Simulation summary

Within r²SCAN, interstitial O next to a vacancy of Al in Al3Zr [Pm-3m] (remark: not checked against measurements; probably only metastable against splitting into two defects) is found to have a formation energy relative to the most stable O site in the extreme Al-rich limit, where a native defect has zero formation energy of 1.34 eV, a formation energy relative to the most stable O site in the extreme Zr-rich limit, where a native defect has zero formation energy of 0.51 eV and a ΔE_f relative to the most stable O site (midpoint chemical potentials) of 0.74 eV.
the addition MoOCl₃(g) + Si₂H₆(g) → Mo(SiH₃O)(SiH₃)Cl₃(g) was studied in ωB97X-D3(BJ) (ωB97X-V for some structures), where its entropy of the doublet transition state relative to the separated reactants at 298 K and 1 bar equals -188.2 J/(mol K) and its ZPE contribution to ΔH‡ relative to the separated reactants on the doublet surface equals 7.8 kJ mol⁻¹.
The band of the symmetric Ti-O stretch of O bonded to three Ti (mixed with the symmetric Ti-O stretch of OH bonded to three Ti; the higher in wavenumber of 2 such; one mode per cell) on O-capped TiN(111), 1 ML O at next-layer N sites, H on one O in three (0.9 nm² surface cell) was studied in PBEsol (remark: an idealized termination), where its ⟨d⟩ of the stretching bonds equals 1.971 angstrom.
The band of the Ga-O stretch of OH bonded to Ga (the higher in wavenumber of 2 such; one mode per cell) at the reacting site before the step O-H* + MoO2Cl2 → O-MoO2Cl* + HCl on amorphous InGaZnO₄ surface carrying 6.9 × 10¹⁴ OH/cm² (1.2 nm² surface cell) was studied in PBEsol (remark: not checked against measurements; one small patch, and a learned potential made the glass), where its infrared intensity I_⊥ (per cell, field perpendicular to the surface plane) equals 23 km/mol.